DFT results

According to WC, Pb2SbNbO6 (space group P4/mmm) has a calculated band gap of 0.00 eV.
According to mBJ, SiSn (space group Imm2) (+1.2% biaxial strain in the (001) plane) has a calculated band gap of 0.19 eV.
At the PBEsol level, NbNiAl2 intermetallic (space group I-4m2) (fixed NbRuAl2 cell) shows a calculated band gap of 0.00 eV.
At the HSE06 level, rubidium yttrium cadmium nitride (RbYCdN2) (space group P-4m2) shows a calculated band gap of 1.01 eV.
According to HSEsol, zinc indium tin oxide (ZnIn2SnO6) (space group P-6m2) has a calculated band gap of 0.17 eV.
At the HSE06@PBE level, HgZnSSe (space group R3m) (+2% uniaxial strain along [0001], other dimensions held) shows a calculated band gap of 1.12 eV.
As measured, ZrS2 (phase not stated) has a band gap of 1.68 eV (single crystal, 298 K, indirect, E perpendicular to c, optical transmission). At the GW (G0W0 from PBEsol) level, zirconium(IV) sulfide (ZrS2) (space group Pca21) shows a calculated band gap of 1.69 eV.
At the TPSS level, Y4As2S3 (space group P-6m2) shows a calculated band gap of 0.00 eV.
According to r2SCAN, magnesium zinc oxide (Mg3ZnO4) (space group Pm-3m) (pressurized to 10 GPa) has a calculated band gap of 3.35 eV.
According to PBEsol+SOC, lead arsenide (Pb4As) (space group I4/mmm) has a calculated band gap of 0.00 eV.
At the HSE06 level, indium scandium nitride (InScN2) (space group P-4m2) (fixed GaScN2 cell) shows a calculated band gap of 2.82 eV.
At the PBE+D3(BJ) level, cadmium tin oxide (CdSnO2) (space group P4mm) shows a calculated band gap of 0.48 eV.